Computed values

niobium trialuminide (space group I4/mmm), D0₂₂, equal biaxial tensile strain within the (110) plane, zero stress along the plane normal
functional: PBEsol
remark: past the first instability in r2SCAN
average biaxial true stress at 14% equibiaxial strain: 23.6 GPa
average biaxial true stress at 16% equibiaxial strain: 24.2 GPa
average biaxial true stress at 18% equibiaxial strain: 24.5 GPa
average biaxial true stress at 20% equibiaxial strain: 24.5 GPa
average biaxial true stress at 22% equibiaxial strain: 24.2 GPa
average biaxial true stress at 24% equibiaxial strain: 23.8 GPa

AlAs (space group F-43m), in biaxial tension in (100), equal strains in the plane, free along its normal
functional: RPBE
average biaxial true stress at 0.8% equibiaxial strain: 0.82 GPa
average biaxial true stress at 2% equibiaxial strain: 1.98 GPa
average biaxial true stress at 4% equibiaxial strain: 3.72 GPa
average biaxial true stress at 6% equibiaxial strain: 5.26 GPa
average biaxial true stress at 8% equibiaxial strain: 6.60 GPa
average biaxial true stress at 10% equibiaxial strain: 7.80 GPa